Relaxed structures from a DFT study of Be on Si's site at the perfect screw dislocation in Si (Fd-3m)

They can include metastable forms and reference structures, such as a clean host or a free molecule. Learned potentials proposed many of the starting structures, and made any amorphous part.

The defect in the dipole's cell (BeSi575, charge -2), relaxed in r2SCAN:
576
Lattice="20.3435 -18.8596 1.9249 19.8426 18.8596 -1.9245 0 0 15.3992" pbc="T T T"
Si 28.891 9.807 -0.955
Si 13.281 8.971 -0.692
Si 26.657 9.063 -0.734
Si 13.278 6.615 -0.627
Si 15.501 9.777 -0.552
Si 24.41 13.007 -0.574
Si 17.762 5.877 -0.461
Si 24.442 5.919 -0.532
Si 19.982 6.682 -0.45
Si 19.972 9.04 -0.493
Si 22.195 9.843 -0.534
Si 15.497 12.136 -0.521
Si 22.186 12.202 -0.483
Si 17.717 12.936 -0.444
Si 17.792 3.522 -0.321
Si 17.694 15.292 -0.314
Si 19.907 16.105 -0.29
Si 13.569 -0.454 0.048
Si 15.734 0.363 -0.03
Si 39.049 0.383 0.009
Si 19.844 18.457 -0.045
Si 5.593 0.441 0.081
Si 28.888 0.438 0.272
Si 24.66 -3.499 0.394
Si 13.503 -2.814 0.359
Si 5.485 2.787 0.358
Si 34.512 3.47 0.397
Si 26.878 -2.686 0.523
Si 32.314 2.619 0.525
Si 11.318 -3.705 0.643
Si 7.717 3.512 0.607
Si 11.306 -6.025 0.718
Si 7.71 5.887 0.702
Si 29.147 -6.655 0.828
Si 30.015 6.657 0.844
Si 30.021 9.016 0.921
Si 9.054 -6.693 1.044
Si 9.925 6.659 1.048
Si 9.925 9.024 0.967
Si 31.359 -5.872 1.179
Si 31.333 -3.497 1.22
Si 27.764 3.665 1.232
Si 27.764 5.987 1.172
Si 12.161 9.769 1.19
Si 25.547 9.844 1.239
Si 12.203 2.679 1.349
Si 14.408 5.847 1.345
Si 25.544 12.209 1.301
Si 6.761 -2.666 1.379
Si 16.631 6.647 1.439
Si 23.326 6.703 1.404
Si 16.623 9.004 1.389
Si 23.318 9.061 1.373
Si 18.845 9.807 1.432
Si 14.375 12.921 1.392
Si 4.542 -3.489 1.501
Si 33.567 -2.787 1.524
Si 25.575 2.787 1.528
Si 14.425 3.488 1.491
Si 21.105 5.902 1.481
Si 18.834 12.164 1.475
Si 21.054 12.968 1.466
Si 10.284 -0.551 1.603
Si 18.917 2.735 1.637
Si 21.13 3.545 1.613
Si 21.025 15.322 1.606
Si 33.467 -0.433 1.781
Si 25.502 0.428 1.83
Si 23.337 -0.38 1.919
Si 2.192 0.415 1.907
Si 12.403 0.354 1.882
Si 18.99 0.384 1.901
Si 35.691 0.355 1.918
Si 16.783 -0.432 1.953
Si 6.674 -0.34 2.027
Si 19.152 -16.124 2.18
Si 21.364 -15.307 2.202
Si 21.284 -3.538 2.207
Si 16.832 -2.786 2.184
Si 23.495 -2.722 2.25
Si 21.346 -12.951 2.332
Si 19.091 -6.7 2.337
Si 21.308 -5.892 2.347
Si 14.62 -3.592 2.289
Si 35.654 2.701 2.264
Si 4.359 3.576 2.284
Si 16.88 -12.22 2.373
Si 23.565 -12.146 2.407
Si 16.877 -9.863 2.423
Si 23.568 -9.787 2.439
Si 19.097 -9.056 2.38
Si 14.631 -5.947 2.419
Si 14.66 -13.03 2.465
Si 25.796 -6.621 2.51
Si 10.153 -2.776 2.511
Si 31.156 3.477 2.548
Si 12.412 -9.097 2.622
Si 25.787 -8.977 2.575
Si 12.416 -6.748 2.63
Si 28.047 -3.483 2.568
Si 28.033 -5.851 2.696
Si 8.812 2.868 2.654
Si 31.148 5.838 2.699
Si 28.8 0.556 2.769
Si 8.709 0.562 2.93
Si 28.893 9.822 2.9
Si 7.934 -5.871 3.035
Si 11.058 5.853 3.041
Si 32.503 -6.739 3.098
Si 28.908 2.857 3.081
Si 26.661 9.068 3.145
Si 7.945 -3.501 3.154
Si 30.263 -2.762 3.199
Si 11.06 3.486 3.181
Si 13.283 6.638 3.23
Si 26.662 6.712 3.153
Si 13.275 9 3.164
Si 24.439 5.927 3.327
Si 15.502 9.785 3.298
Si 22.192 9.836 3.313
Si 15.492 12.142 3.329
Si 24.408 12.996 3.265
Si 34.701 -3.581 3.437
Si 24.46 3.571 3.448
Si 17.756 5.87 3.387
Si 19.977 6.676 3.396
Si 19.969 9.033 3.355
Si 22.185 12.194 3.363
Si 17.713 12.943 3.408
Si 3.392 -2.719 3.484
Si 15.564 2.698 3.474
Si 17.781 3.512 3.524
Si 17.687 15.3 3.541
Si 36.917 -2.784 3.552
Si 22.247 2.767 3.561
Si 19.9 16.107 3.565
Si 26.773 -0.332 3.706
Si 3.239 -0.378 3.821
Si 36.873 -0.429 3.785
Si 15.606 0.355 3.828
Si 22.287 0.416 3.829
Si 32.5 0.351 3.847
Si 39.079 0.382 3.839
Si 19.83 18.458 3.833
Si 13.381 -0.46 3.93
Si 20.099 -0.402 3.858
Si 5.404 0.436 3.899
Si 22.492 -16.094 4.1
Si 18.027 -15.348 4.141
Si 17.953 -3.57 4.125
Si 20.164 -2.754 4.102
Si 30.372 -0.54 4.122
Si 24.643 -3.481 4.238
Si 13.49 -2.805 4.207
Si 5.471 2.796 4.209
Si 18.006 -12.99 4.276
Si 24.687 -12.929 4.334
Si 20.225 -12.18 4.267
Si 20.222 -9.822 4.307
Si 22.444 -9.015 4.349
Si 15.755 -6.729 4.332
Si 22.442 -6.655 4.297
Si 17.973 -5.925 4.256
Si 34.515 3.481 4.251
Si 13.536 -12.247 4.435
Si 15.756 -9.086 4.364
Si 24.664 -5.845 4.391
Si 26.864 -2.66 4.351
Si 32.292 2.674 4.388
Si 26.91 -12.146 4.505
Si 13.538 -9.894 4.502
Si 26.912 -9.79 4.517
Si 11.258 -3.53 4.457
Si 7.656 3.687 4.493
Si 11.265 -5.905 4.554
Si 7.669 6.006 4.568
Si 29.148 -6.676 4.687
Si 30.018 6.647 4.688
Si 29.141 -9.035 4.763
Si 9.929 9.031 4.82
Si 30.018 9.009 4.766
Si 9.05 -6.674 4.902
Si 9.922 6.672 4.893
Si 31.401 -6.012 5.013
Si 27.8 5.882 5.032
Si 31.406 -3.691 5.078
Si 27.814 3.51 5.119
Si 12.158 9.783 5.066
Si 25.531 9.87 5.089
Si 6.771 -2.698 5.199
Si 12.213 2.649 5.227
Si 14.408 5.833 5.193
Si 16.624 9.003 5.238
Si 23.312 9.064 5.224
Si 25.53 12.223 5.156
Si 4.549 -3.506 5.339
Si 14.434 3.47 5.345
Si 21.097 5.906 5.331
Si 16.631 6.643 5.289
Si 23.316 6.707 5.255
Si 18.848 9.806 5.28
Si 18.839 12.164 5.322
Si 14.378 12.919 5.252
Si 21.06 12.971 5.313
Si 33.594 -2.809 5.376
Si 25.582 2.784 5.376
Si 8.689 0.532 5.452
Si 18.908 2.737 5.483
Si 21.12 3.55 5.461
Si 21.035 15.328 5.452
Si 6.57 -0.373 5.732
Si 33.651 -0.449 5.692
Si 18.966 0.384 5.73
Si 25.687 0.437 5.65
Si 16.777 -0.435 5.758
Si 23.462 -0.37 5.756
Si 2.194 0.414 5.808
Si 35.821 0.356 5.77
Si 12.301 0.323 5.876
Si 19.163 -16.126 6.026
Si 21.374 -15.315 6.049
Si 16.825 -2.786 6.025
Si 14.615 -3.596 6.134
Si 21.292 -3.528 6.061
Si 23.509 -2.714 6.11
Si 35.67 2.698 6.108
Si 4.356 3.575 6.14
Si 21.353 -12.958 6.18
Si 16.88 -12.216 6.226
Si 19.099 -9.051 6.233
Si 19.094 -6.695 6.191
Si 21.314 -5.885 6.199
Si 14.658 -13.021 6.324
Si 23.572 -12.153 6.257
Si 16.877 -9.858 6.275
Si 23.567 -9.796 6.288
Si 14.63 -5.951 6.26
Si 12.406 -9.094 6.445
Si 25.793 -9.011 6.42
Si 12.407 -6.736 6.432
Si 25.789 -6.648 6.355
Si 28.009 -3.493 6.4
Si 8.821 2.755 6.36
Si 31.123 3.472 6.435
Si 28.013 -5.86 6.542
Si 10.163 -2.885 6.504
Si 30.353 -0.574 6.639
Si 31.132 5.842 6.555
Si 28.89 9.81 6.746
Si 10.266 -0.578 6.78
Si 7.917 -5.866 6.894
Si 30.259 -2.881 6.927
Si 11.041 5.849 6.885
Si 32.498 -6.722 7.003
Si 7.915 -3.5 7.033
Si 11.029 3.48 7.004
Si 26.654 6.721 6.96
Si 13.282 8.969 7.009
Si 26.655 9.07 6.968
Si 28.909 2.754 7.065
Si 13.279 6.613 7.073
Si 15.501 9.777 7.148
Si 24.411 13.007 7.127
Si 17.762 5.877 7.24
Si 24.438 5.924 7.168
Si 19.972 9.04 7.208
Si 22.195 9.843 7.166
Si 15.497 12.136 7.183
Si 22.186 12.202 7.217
Si 34.7 -3.587 7.306
Si 3.411 -2.722 7.326
Si 15.581 2.706 7.333
Si 24.454 3.569 7.296
Si 19.982 6.683 7.251
Si 17.717 12.936 7.257
Si 36.913 -2.783 7.414
Si 22.241 2.766 7.401
Si 17.792 3.522 7.38
Si 17.693 15.291 7.39
Si 19.906 16.105 7.41
Si 32.387 0.311 7.573
Si 22.289 0.412 7.633
Si 13.569 -0.453 7.749
Si 3.37 -0.377 7.681
Si 20.082 -0.402 7.683
Si 26.663 -0.369 7.696
Si 36.864 -0.433 7.688
Si 15.734 0.364 7.672
Si 39.055 0.383 7.711
Si 19.844 18.457 7.659
Si 5.594 0.441 7.781
Si 20.156 -2.753 7.948
Si 22.488 -16.092 7.963
Si 18.037 -15.343 7.985
Si 17.945 -3.565 7.972
Si 28.782 0.536 7.973
Si 18.011 -12.988 8.124
Si 20.229 -12.181 8.113
Si 22.44 -6.661 8.147
Si 17.966 -5.922 8.105
Si 24.649 -3.499 8.092
Si 13.504 -2.813 8.059
Si 5.485 2.786 8.058
Si 34.518 3.461 8.093
Si 24.689 -12.929 8.194
Si 20.224 -9.824 8.155
Si 15.75 -9.085 8.215
Si 22.444 -9.018 8.197
Si 15.746 -6.728 8.183
Si 24.662 -5.858 8.24
Si 26.87 -2.693 8.238
Si 32.298 2.639 8.218
Si 13.522 -12.237 8.289
Si 13.522 -9.872 8.349
Si 11.319 -3.704 8.343
Si 7.717 3.511 8.307
Si 26.904 -12.126 8.403
Si 26.909 -9.775 8.395
Si 11.306 -6.024 8.419
Si 7.71 5.887 8.402
Si 29.144 -6.663 8.537
Si 30.015 6.66 8.549
Si 29.144 -9.027 8.615
Si 30.021 9.02 8.622
Si 9.054 -6.69 8.744
Si 9.924 6.658 8.748
Si 9.924 9.023 8.67
Si 31.359 -5.892 8.881
Si 27.758 3.674 8.946
Si 27.763 5.994 8.871
Si 12.161 9.768 8.889
Si 25.547 9.845 8.942
Si 31.337 -3.519 8.984
Si 12.203 2.679 9.049
Si 14.408 5.847 9.046
Si 25.544 12.21 9.002
Si 6.762 -2.666 9.079
Si 16.631 6.648 9.139
Si 23.326 6.704 9.106
Si 16.623 9.004 9.09
Si 23.318 9.062 9.074
Si 18.845 9.808 9.132
Si 14.373 12.923 9.095
Si 4.542 -3.489 9.201
Si 33.574 -2.8 9.233
Si 25.569 2.79 9.226
Si 14.425 3.489 9.192
Si 21.105 5.902 9.182
Si 18.834 12.164 9.176
Si 21.053 12.968 9.166
Si 10.284 -0.55 9.303
Si 18.918 2.736 9.338
Si 21.131 3.545 9.316
Si 21.024 15.322 9.306
Si 33.453 -0.458 9.536
Si 25.509 0.432 9.541
Si 23.342 -0.379 9.614
Si 35.683 0.35 9.615
Si 2.192 0.415 9.608
Si 12.403 0.354 9.582
Si 18.992 0.384 9.605
Si 16.784 -0.432 9.655
Si 6.674 -0.34 9.728
Si 19.153 -16.124 9.882
Si 21.365 -15.307 9.902
Si 21.284 -3.538 9.907
Si 16.833 -2.785 9.885
Si 21.346 -12.952 10.032
Si 19.09 -6.701 10.037
Si 21.308 -5.893 10.047
Si 14.62 -3.591 9.989
Si 23.494 -2.722 9.955
Si 35.646 2.695 9.971
Si 4.358 3.575 9.984
Si 16.877 -12.225 10.073
Si 23.564 -12.147 10.107
Si 16.874 -9.866 10.123
Si 23.567 -9.789 10.139
Si 19.095 -9.059 10.08
Si 14.631 -5.947 10.119
Si 14.654 -13.034 10.165
Si 25.794 -6.623 10.212
Si 10.153 -2.775 10.211
Si 12.413 -9.096 10.323
Si 25.785 -8.979 10.276
Si 12.416 -6.747 10.33
Si 28.049 -3.485 10.283
Si 31.152 3.465 10.269
Si 28.028 -5.852 10.401
Si 8.812 2.869 10.354
Si 31.15 5.831 10.399
Si 28.846 0.528 10.48
Si 8.709 0.562 10.63
Si 28.894 9.821 10.602
Si 7.934 -5.87 10.736
Si 11.058 5.854 10.742
Si 32.502 -6.741 10.809
Si 28.906 2.835 10.78
Si 26.663 9.064 10.846
Si 7.945 -3.501 10.855
Si 30.249 -2.735 10.922
Si 11.06 3.486 10.881
Si 13.282 6.64 10.929
Si 26.668 6.705 10.861
Si 13.274 9.003 10.866
Si 24.442 5.926 11.028
Si 15.501 9.786 10.998
Si 22.192 9.836 11.013
Si 15.49 12.142 11.031
Si 24.407 12.997 10.966
Si 17.756 5.87 11.087
Si 19.977 6.676 11.097
Si 19.969 9.033 11.055
Si 22.185 12.194 11.064
Si 17.711 12.944 11.108
Si 34.694 -3.58 11.16
Si 3.391 -2.719 11.184
Si 15.565 2.699 11.174
Si 17.782 3.513 11.225
Si 24.465 3.571 11.156
Si 17.685 15.3 11.242
Si 36.912 -2.784 11.254
Si 22.252 2.765 11.262
Si 19.898 16.108 11.265
Si 26.793 -0.335 11.402
Si 3.239 -0.378 11.522
Si 36.856 -0.431 11.495
Si 15.606 0.356 11.528
Si 22.303 0.414 11.534
Si 39.067 0.381 11.537
Si 19.825 18.458 11.531
Si 13.381 -0.46 11.63
Si 20.11 -0.401 11.559
Si 32.433 0.311 11.578
Si 5.404 0.436 11.599
Si 22.492 -16.094 11.801
Si 18.021 -15.352 11.84
Si 17.955 -3.57 11.825
Si 20.167 -2.754 11.803
Si 24.652 -3.479 11.939
Si 13.49 -2.805 11.907
Si 30.303 -0.56 11.943
Si 5.471 2.796 11.909
Si 18.003 -12.994 11.977
Si 24.687 -12.93 12.034
Si 20.223 -12.182 11.967
Si 20.221 -9.824 12.007
Si 22.443 -9.015 12.049
Si 15.756 -6.73 12.032
Si 22.443 -6.655 11.997
Si 17.974 -5.926 11.956
Si 34.5 3.467 11.956
Si 13.536 -12.252 12.137
Si 15.755 -9.088 12.065
Si 24.665 -5.843 12.093
Si 26.872 -2.66 12.069
Si 32.283 2.644 12.105
Si 26.909 -12.146 12.205
Si 13.538 -9.897 12.202
Si 26.912 -9.79 12.218
Si 11.258 -3.53 12.157
Si 7.656 3.688 12.193
Si 11.265 -5.905 12.255
Si 7.67 6.007 12.268
Si 29.148 -6.674 12.392
Si 30.022 6.638 12.393
Si 29.14 -9.032 12.464
Si 9.929 9.033 12.52
Si 30.019 9.003 12.466
Si 9.05 -6.674 12.602
Si 9.922 6.674 12.593
Si 31.397 -5.997 12.713
Si 27.81 5.86 12.735
Si 31.38 -3.681 12.811
Si 27.832 3.483 12.842
Si 12.157 9.789 12.767
Si 25.532 9.867 12.789
Si 6.771 -2.698 12.899
Si 12.213 2.65 12.926
Si 14.407 5.834 12.893
Si 16.623 9.003 12.937
Si 23.313 9.063 12.924
Si 25.53 12.222 12.855
Si 4.549 -3.505 13.039
Si 14.433 3.471 13.045
Si 21.098 5.905 13.031
Si 16.631 6.643 12.989
Si 23.318 6.705 12.956
Si 18.847 9.807 12.98
Si 18.838 12.165 13.021
Si 14.375 12.923 12.952
Si 21.06 12.971 13.012
Si 33.57 -2.795 13.086
Si 25.592 2.776 13.08
Si 8.689 0.532 13.152
Si 18.91 2.736 13.183
Si 21.122 3.549 13.162
Si 21.035 15.329 13.15
Si 6.57 -0.373 13.432
Si 33.598 -0.437 13.441
Si 18.971 0.384 13.429
Si 25.723 0.433 13.365
Si 16.78 -0.435 13.456
Si 23.489 -0.371 13.46
Si 35.781 0.347 13.472
Si 2.19 0.414 13.506
Si 12.3 0.323 13.576
Si 19.158 -16.128 13.728
Si 21.37 -15.317 13.748
Si 16.826 -2.786 13.725
Si 14.615 -3.597 13.833
Si 21.298 -3.528 13.761
Si 23.516 -2.715 13.812
Si 35.661 2.691 13.814
Si 4.355 3.575 13.839
Si 21.351 -12.96 13.88
Si 16.875 -12.221 13.926
Si 19.097 -9.053 13.933
Si 19.095 -6.696 13.89
Si 21.315 -5.885 13.899
Si 14.655 -13.032 14.027
Si 23.57 -12.154 13.956
Si 16.876 -9.862 13.976
Si 23.567 -9.797 13.988
Si 14.63 -5.952 13.96
Si 12.406 -9.097 14.145
Si 25.792 -9.009 14.119
Si 12.408 -6.739 14.131
Si 25.795 -6.647 14.054
Si 28.052 -3.478 14.099
Si 8.821 2.756 14.06
Si 31.119 3.45 14.149
Si 28.012 -5.841 14.239
Si 10.163 -2.885 14.204
Si 31.134 5.821 14.257
Be 30.366 -0.557 14.367
Si 10.266 -0.579 14.479
Si 7.917 -5.867 14.594
Si 30.262 -2.72 14.602
Si 11.041 5.849 14.584
Si 32.494 -6.716 14.702
Si 7.915 -3.501 14.733
Si 11.029 3.481 14.703
Si 26.66 6.713 14.658
Si 28.918 2.691 14.788
Si 34.695 -3.582 15.001
Si 3.411 -2.721 15.025
Si 15.581 2.706 15.032
Si 24.459 3.564 14.996
Si 36.908 -2.781 15.113
Si 22.244 2.764 15.101
Si 32.26 0.286 15.304
Si 22.296 0.41 15.33
Si 3.368 -0.376 15.379
Si 20.088 -0.402 15.381
Si 26.715 -0.352 15.42
Si 36.857 -0.43 15.379
Si 20.158 -2.754 15.647
Si 22.486 -16.091 15.661
Si 18.027 -15.346 15.685
Si 17.946 -3.565 15.671
Si 18.01 -12.991 15.824
Si 20.227 -12.182 15.812
Si 22.442 -6.661 15.847
Si 17.966 -5.922 15.804
Si 24.69 -12.928 15.893
Si 20.223 -9.825 15.855
Si 15.749 -9.087 15.915
Si 22.444 -9.018 15.896
Si 15.746 -6.729 15.882
Si 24.664 -5.858 15.937
Si 13.519 -12.242 15.99
Si 13.522 -9.877 16.049
Si 26.904 -12.124 16.103
Si 26.911 -9.772 16.094
Si 29.145 -9.02 16.314
